orthorhombic Nb2LiO5 [#63] (compare: mixture) was studied in RPBE against the same mixture relaxed again, where its energy in RPBE above the mixture of its competing phases equals 12 meV per atom.